Calculated properties

We ran PET-OMat-S (machine-learned potential) on Fe incorporated on the Rh sublattice in Mg3TiRh4 [P4/mmm, No. 123] (1-in-16 replacement) and found that its substitution energy is 1.84 eV.
We ran HSE on Cl incorporated on the P sublattice in chalcopyrite ZnSiP2 (1-in-16 replacement) (remark: doubtful: it includes the strain energy of another functional's geometry) and found that its substitution energy is 1.67 eV.
When a neutral Co-on-Al antisite in FeCoNiAl [F-43m] (32-atom cell) is calculated with r²SCAN, the mean outward displacement of first-shell atoms from the defect site is 0.022 Å and the displacement d_max of the most displaced host atom is 0.068 Å.
We ran r2SCAN+rVV10 on Hf incorporated on the Bi sublattice in BiIn3Se6 [P21/m, No. 11] (1-in-4 replacement) and found that its substitution energy is -2.26 eV.
When Pb substituting for Nb (site 2 of 2) in monoclinic Nb6C5 [C2/m] (1 in 18) is calculated with HSE, the substitution energy is 7.46 eV.
We ran r2SCAN+rVV10+SOC on Ti2TaW2Mo4 [C2/m, No. 12] and found that its computed band gap is 0.00 eV.
We ran WC on TiMo7N8 [P-6m2, No. 187] and found that its DOS near EF (about ±0.4 eV) is 0.418 states/eV per atom.
When Si substituting for Sb in Hf2CSb [R-3m] (1 in 7) is calculated with r²SCAN, the unit-cell edge length a is 3.409 Å, the c lattice constant is 20.68 Å, the doped-site bond distance d_avg, averaged over the 12 nearest neighbours is 3.162 Å and the change in average atomic volume is -1.454 %.
When the SrNi2F6(11-20) surface [P-31m, No. 162] (slab thickness = 5.2 Å) is calculated with HSE, the maximum local spin moment is 1.754 μ_B.
When Rh incorporated on the Co sublattice in MgCoGe [P4/nmm, No. 129] (1-in-8 replacement) is calculated with MS-PBEl, the DOS near EF (about ±0.4 eV) is 0.458 states/eV per atom.
We ran GGA-PBEsol on WRuCuNi [Pmmm] and found that its DOS near EF (about ±0.4 eV) is 0.727 states/eV per atom, its Hill-averaged shear modulus GH is 97.15 GPa, its Hill-averaged Young's modulus is 260.2 GPa, its WRuNi2–WRuCu2 mixing energy (P4/mmm endmembers as reference) is 6.886 meV atom⁻¹, its Hill-averaged Poisson ratio is 0.339 and its speed of sound (longitudinal, polycrystalline) is 5.473 km s⁻¹.
We ran GGA-PBEsol on the Rh6NiAl5(010) surface [Cmmm, No. 65] (slab thickness = 6.3 Å) and found that its net spin moment is 0.11 μB/atom.